r²SCAN+rVV10 gives Tb(SeO<sub>3</sub>)Cl (Pnma) a bulk modulus of 49 GPa.
r2SCAN meta-GGA predicts that a (301)-oriented TiTa<sub>8</sub> surface (I4/mmm) has a work function of 4.77 eV.
r2SCAN meta-GGA predicts that the (010) surface of ZnP2 (Imm2) has a surface energy of 0.59 J/m2.
r2SCAN meta-GGA predicts that the (100) surface of Hg2BeTe3 (Cmc21) (remark: on (100), next to Hg and Te) has a barrier to splitting gaseous H2 in r2SCAN of 1.472 eV, an energy of H2's fragments side by side in r2SCAN of 1.13 eV and a transition-state energy for splitting H2 in r2SCAN of 1.47 eV.